Simulation summary

Q: What does HSE06 give for a Sr$_{2}$BN$_{2}$I(001) slab (space group #11) (N-terminated, with B beneath, from the bulk band edges)?
A: The electron affinity is 1.44 eV.

Q: What does HSE06 give for the tellurium-silicon pair (Te$_\text{Si}$–Si$_\text{i}$) in diamond cubic Si (remark: the host may rearrange around Te_Si–Si_i(0); shallow levels aren't counted)?
A: The only stable charge is 0 e.

Q: What does r2SCAN+rVV10 with HSE06 band edges give for the gallium self-interstitial (Ga$_\text{i}$) in ordered Ga$_{0.8}$Al$_{0.2}$Sb (space group #160) (at the defect's most favorable μ limit) (remark: further charges may be stable)?
A: The formation energy with Fermi level in mid gap is 1.91 eV.

Task: estimate the r2SCAN with HSE06 band edges result for a nitrogen substitutional on sulfur (N$_\text{S}$) in arsenopyrite (FeAsS) (at the defect's most favorable μ limit) (remark: further charges may be stable).
Answer: formation energy with Fermi level at valence band top (charge +2) 1.85 eV, formation energy with Fermi level at valence band top (charge +1) 2.35 eV, formation energy with Fermi level at valence band top (charge 0) 2.90 eV and formation energy with Fermi level at valence band top (charge -1) 3.66 eV

Q: What does r2SCAN+rVV10 with HSE06 band edges give for a hafnium substitutional on lanthanum (Hf$_\text{La}$) in alpha-La$_{2}$S$_{3}$ (growth environment most conducive to this defect, lattice site 4c (0.26, 0.25, 0.96))?
A: The formation energy with Fermi level at valence band top (charge +1) is -1.22 eV and the formation energy with Fermi level at valence band top (charge 0) is 0.49 eV.

Task: estimate the r2SCAN+rVV10 result for a Cs$_{2}$CrCl$_{4}$(110) slab (space group #139) (terminated by a half layer of Cl, with Cs$_{2}$CrCl$_{2}$ beneath).
Answer: outer atoms move out from slab middle (Cl) -0.06 Å

Q: What does r2SCAN on a learned potential's paths give for migration of the sulfur interstitial in ordered ZnSe$_{0.75}$S$_{0.25}$ (space group #215) (path: the easiest)?
A: The migration barrier is 0.50 eV.

Task: estimate the r2SCAN result for the (110) surface of SmOs4B4 (space group P42/n) (ending in half a plane of Sm over B).
Answer: surface energy 2.33 J/m²

Q: What does HSE06 give for the (001) surface of NbO(PO$_{4}$) (space group #85) (terminated by O (out of NbO), with Nb (out of NbO) and 4 O beneath, from the bulk band edges)?
A: The ionization potential is 10.16 eV.

Q: What does r2SCAN+rVV10 give for an AsSe$_{2}$(31$\bar{2}$) slab (space group #12) (Se-terminated, with Se and Se beneath)?
A: The theoretical gap at face is 0.72 eV.

Q: What does r2SCAN give for a CaFe$_{2}$As$_{2}$(103) slab (space group #139) (Fe-terminated, with As beneath)?
A: The tensile surface stress averaged over directions is 1.1 N/m.

Task: estimate the r2SCAN+rVV10 with HSE06 band edges result for a terbium substitutional on cadmium (Tb$_\text{Cd}$) in CdIn$_{4}$As$_{4}$Se (space group #160) (at the defect's most favorable μ limit).
Answer: formation energy with Fermi level at valence band top (charge +1) 0.75 eV and formation energy with Fermi level at valence band top (charge 0) 1.18 eV

Task: estimate the r2SCAN result for an Y$_{2}$HfO$_{5}$(100) slab (space group #63) (Y$_{2}$HfO$_{5}$-terminated, with Y$_{2}$HfO$_{5}$ beneath, from the bulk band edges).
Answer: electron affinity 0.86 eV

Q: What does HSE06 give for a La$_{2}$Te$_{4}$O$_{11}$(201) slab (space group #15) (O-terminated, with Te beneath, from the bulk band edges)?
A: The electron affinity is 2.12 eV.

Task: estimate the r2SCAN result for a Mg$_{2}$Nb$_{2}$O$_{7}$(010) slab (space group #12) (MgO$_{2}$-terminated, with Nb$_{2}$O$_{3}$ beneath).
Answer: surface energy 0.77 J/m²

Task: estimate the r2SCAN result for a neutral vacant potassium site (Va$_\text{K}$) in KTaP$_{2}$O$_{6}$(P$_{2}$O$_{7}$) (space group #19) (under potassium-rich conditions).
Answer: unrelaxed formation energy 7.50 eV and change of net moment 1 μB

Task: estimate the r2SCAN result for the boron-vacancy pair (B$_\text{C}$–Va$_\text{C}$) in 3C-SiC.
Answer: binding energy (positive if they attract) (B_C(-1) + v_C(+2) → B_C–v_C(+1)) 1.13 eV, binding energy (positive if they attract) (B_C(-1) + v_C(+1) → B_C–v_C(0)) 0.85 eV and binding energy (positive if they attract) (B_C(-1) + v_C(0) → B_C–v_C(-1)) 0.61 eV

Q: What does r2SCAN give for a Pd$_{3}$Pb$_{2}$Se$_{2}$(01$\bar{1}$2) slab (space group #166) (terminated by a half layer of PdPb$_{2}$, with Se beneath)?
A: The outer atoms move out from slab middle (Pd) is -0.30 Å and the outer atoms move out from slab middle (Pb) is -0.36 Å.

Q: What does HSE06 give for a ZnAl$_{2}$GeN$_{4}$(101) slab (space group #121) (terminated by a half layer of Zn, with N beneath, from the bulk band edges)?
A: The ionization potential is 6.56 eV.

Q: What does r2SCAN give for a SrP$_{2}$(11$\bar{1}$) slab (space group #14) (P-terminated, with P, Sr and P beneath)?
A: The theoretical gap at face is 0.00 eV.

Task: estimate the DD-RSH-CAM result for a tin substitutional on indium (Sn$_\text{In}$) in ordered In$_{0.875}$Ga$_{0.125}$P (space group #216) (Wyckoff site 4a, x = 0, y = 0, z = 0).
Answer: transition level above valence band (+1/0) 1.46 eV and transition level below conduction band (+1/0) 0.00 eV

Task: estimate the r2SCAN+rVV10 with HSE06 band edges result for Se on Sb's site in Sb2TeSe2 (space group R3m) (site 3a at 0 0 0).
Answer: zero phonon line (electron capture at charge 0) 0.38 eV, relaxation energy (electron capture at charge 0) 0.21 eV, mean phonon energy (electron capture at charge 0) 14 meV, lower bound on the Huang Rhys factor (electron capture at charge 0) 15.1 and classical barrier to nonradiative capture (electron capture at charge 0) 0.03 eV

Task: estimate the r2SCAN result for the scandium-scandium pair (Sc$_\text{Hf}$–Sc$_\text{Hf}$) in ordered Hf$_{0.5}$Zr$_{0.5}$O$_{2}$ (space group #7) (long-range-ordered alloy).
Answer: metastable transition level above valence band (0/-1) 0.61 eV and metastable transition level above valence band (-1/-2) 0.36 eV

Q: What does HSE06 give for a SrLa$_{2}$IrO$_{6}$(010) slab (space group #14) (O-terminated, with O and LaO beneath, from the bulk band edges)?
A: The electron affinity is 2.63 eV.

Q: What does r2SCAN give for a SrSc$_{2}$O$_{4}$(100) slab (space group #63) (SrSc$_{2}$O$_{4}$-terminated, with SrSc$_{2}$O$_{4}$ beneath, from the bulk band edges)?
A: The electron affinity is 2.08 eV.

Task: estimate the r2SCAN+rVV10 with HSE06 band edges result for Ga on Ge's site in MgGeTe2 (space group R-3m) (in the growth that favours it most) (remark: further charges may be stable).
Answer: formation energy with Fermi level at valence band top (charge +1) 0.16 eV, formation energy with Fermi level at valence band top (charge 0) 0.48 eV and formation energy with Fermi level at valence band top (charge -1) 0.76 eV

Task: estimate the r2SCAN result for a Cu$_{3}$Si(100) slab (space group #59) (Cu$_{3}$Si-terminated, with Cu$_{3}$Si beneath).
Answer: outer atoms move out from slab middle (Cu) 0.02 Å and outer atoms move out from slab middle (Si) 0.06 Å

Q: What does r2SCAN give for the (110) surface of CrGe (space group P213) (ending in Ge over CrGe)?
A: The tensile surface stress averaged over directions is 0.7 N/m.

Task: estimate the r2SCAN result for a LaAu(010) slab (space group #63) (La-terminated, with Au beneath).
Answer: work function 2.72 eV

Task: estimate the r2SCAN+rVV10 with HSE06 band edges result for an oxygen substitutional on antimony (O$_\text{Sb}$) in ordered GaSb$_{0.5}$As$_{0.5}$ (space group #122) (at the defect's most favorable μ limit) (remark: further charges may be stable).
Answer: formation energy with Fermi level in mid gap 2.48 eV

Q: What does HSE06 give for a Sb$_{3}$AsSe$_{6}$(10$\bar{1}$) slab (space group #11) (Se-terminated, with As, Se and Sb beneath, from the bulk band edges)?
A: The electron affinity is 4.60 eV.

Task: estimate the r2SCAN with HSE06 band edges result for Na vacancy in K3NaTh2O6 (space group C2/c) (in the growth that favours it most) (remark: further charges may be stable).
Answer: formation energy with Fermi level at valence band top (charge +1) 2.82 eV, formation energy with Fermi level at valence band top (charge 0) 2.29 eV and formation energy with Fermi level at valence band top (charge -1) 3.39 eV